r2SCAN gives Sc₄TiN₅ (C2/m) an enthalpy of formation of -2.1 eV atom⁻¹.
r2SCAN predicts that LaMg4Rh2 (P42/mnm) has an enthalpy of formation of -0.4 eV atom⁻¹.
r2SCAN gives cadmium hafnate (R3̄) an enthalpy of formation of -2.8 eV atom⁻¹.
r2SCAN+U gives M'-type lutetium tantalate an enthalpy of formation of -3.6 eV atom⁻¹.
optB86b-vdW gives Rb₂Pt₂Ge (Cccm) (nonmagnetic calculation) an enthalpy of formation of -0.3 eV atom⁻¹.
r2SCAN predicts that Pd₅Al₂ (Ibam) has an enthalpy of formation of -0.7 eV atom⁻¹.
r2SCAN predicts that Ti₂ReB₂ (P4/mbm) has an enthalpy of formation of -0.9 eV atom⁻¹.
r2SCAN+U predicts that Na₄CrO₅ (P1̄) has an enthalpy of formation of -1.8 eV atom⁻¹.